tetragonal AgPbInF6 (P42nm) | HSE06 | calculated least direct gap: 5.01 eV | calculated band gap with spin-orbit coupling: 4.58 eV | calculated least direct gap with spin-orbit coupling: 4.75 eV
monoclinic FeTaTe2 (Cm) | r²SCAN+rVV10 | calculated least direct gap: 0.49 eV | calculated band gap with spin-orbit coupling: 0.19 eV
triclinic C6H8O4Zn (P-1) | HSE06 | calculated least direct gap: 6.92 eV | calculated band gap with spin-orbit coupling: 6.92 eV
K4SnO3 (Pbca) | HSE06 | calculated least direct gap: 3.03 eV | calculated band gap with spin-orbit coupling: 3.03 eV | calculated least direct gap with spin-orbit coupling: 3.03 eV
MgSe2O7 (P-1) | HSE06 | calculated least direct gap: 5.28 eV | calculated band gap with spin-orbit coupling: 5.28 eV
rock-salt magnesium selenide (Fm-3m) | HSE06 | calculated least direct gap: 3.52 eV | calculated band gap with spin-orbit coupling: 2.51 eV | calculated least direct gap with spin-orbit coupling: 3.37 eV [observed: MgSe (zinc blende, F-43m): band gap = 4.05 eV (300 K)]
monoclinic C16H13BrO2 (P21) | r²SCAN+rVV10 | calculated least direct gap: 2.22 eV
HgGaSCl (P3m1) | HSE06 | calculated least direct gap: 2.24 eV | calculated band gap with spin-orbit coupling: 1.36 eV | calculated least direct gap with spin-orbit coupling: 2.21 eV
orthorhombic La3NbO7 (C2221) | HSE06 | calculated least direct gap: 4.67 eV | calculated band gap with spin-orbit coupling: 4.47 eV [observed: La3NbO7 (phase not stated): band gap = 3.9 eV (powder)]
monoclinic Se2S (C2) | HSE06 | calculated least direct gap: 2.25 eV | calculated band gap with spin-orbit coupling: 2.02 eV
orthorhombic calcium peroxide (CaO2) (Immm) | HSE06 | calculated least direct gap: 4.65 eV | calculated band gap with spin-orbit coupling: 4.13 eV
MnF4 (Pnma) | HSE06 | calculated least direct gap: 3.53 eV